Simulation summary

Task: estimate the ωB97X-D3(BJ) result for gaseous WHEt5⁻ (doublet, rearranged, anion of: pentaethylhydridotungsten).
Answer: net Hirshfeld charge on the W atom 0.42 e and Hirshfeld atomic spin population of tungsten 0.84